DFT results

| crystal | symmetry | functional | remark | result |
|---|---|---|---|---|
| Li₃MnGaO₄ | P4̄2c | r2SCAN | - | largest atomic magnetic moment 4.07 Bohr magnetons; spontaneous magnetization 0.00 T; energy gain of the FM state over the most stable alternative spin configuration -5.1 meV per magnetic atom |
| CaN | C2/m | r2SCAN | - | largest atomic magnetic moment 0.25 Bohr magnetons; spontaneous magnetization 0.00 T; energy gain of the FM state over the most stable alternative spin configuration -76 meV per magnetic atom |
| CaLaFeO₄ | I4mm | r2SCAN | - | largest atomic magnetic moment 3.65 Bohr magnetons; spontaneous magnetization 0.00 T; energy gain of the FM state over the most stable alternative spin configuration -264 meV per magnetic atom |
| Mg₂CrPt₃ | P4/mmm | r2SCAN | - | largest atomic magnetic moment 3.16 Bohr magnetons; spontaneous magnetization 0.00 T; magnitude of the spin polarisation of the Fermi-level density of states 0.0 %; energy gain of the FM state over the most stable alternative spin configuration -256.9 meV per magnetic atom |
| Sr₄Mn₂Mo₂O₁₁ | P1 | r2SCAN+U | - | largest atomic magnetic moment 3.18 Bohr magnetons; spontaneous magnetization 0.00 T; energy gain of the FM state over the most stable alternative spin configuration -66 meV per magnetic atom |
| KMnO₂ | C2/m | r2SCAN | - | largest atomic magnetic moment 3.28 Bohr magnetons; spontaneous magnetization 0.86 T; magnitude of the spin polarisation of the Fermi-level density of states 100 % |
| double perovskite Cs₂NaCeCl₆ | - | r2SCAN+rVV10 | the magnetic order is undecided | largest atomic magnetic moment 0.99 Bohr magnetons; spontaneous magnetization 0.04 T; energy gain of the FM state over the most stable alternative spin configuration 0.0 meV per magnetic atom |
| MnRhCuSb | F-43m | r2SCAN | - | largest atomic magnetic moment 3.97 Bohr magnetons; spontaneous magnetization 0.80 T; magnitude of the spin polarisation of the Fermi-level density of states 32 %; energy gain of the FM state over the most stable alternative spin configuration 14 meV per magnetic atom |
| GdMnFe | Imma | r2SCAN | - | largest atomic magnetic moment 7.67 Bohr magnetons; spontaneous magnetization 0.45 T; magnitude of the spin polarisation of the Fermi-level density of states 76 %; energy gain of the FM state over the most stable alternative spin configuration -206 meV per magnetic atom |
| MnMoBr₅ | C2/m | r2SCAN+U+rVV10 | the magnetic order is undecided | largest atomic magnetic moment 4.44 Bohr magnetons; spontaneous magnetization 0.00 T |
| Ba5Mn3As2F10 | P4mm | r2SCAN+U | - | largest atomic magnetic moment 4.27 Bohr magnetons; spontaneous magnetization 0.15 T; energy gain of the FM state over the most stable alternative spin configuration -1537 meV per magnetic atom |
| Cs₂KCo₂O₅ | Cm | r2SCAN+U | the magnetic order is undecided | largest atomic magnetic moment 2.87 Bohr magnetons; spontaneous magnetization 0.05 T; energy gain of the FM state over the most stable alternative spin configuration -296 meV per magnetic atom |